SiH3(NiPr2) adsorbed on α-quartz SiO2(0001) with 9.7 × 10¹⁴ geminal silanols per cm², intact molecule, surface coverage 0.70 nm^-2; r²SCAN+rVV10; shortest hydrogen bond (O-H···N, from the surface's H to the acceptor): 1.65 Å; largest change in Si-N bond length on adsorption: 0.041 Å; largest change in C-N bond length on adsorption: 0.027 Å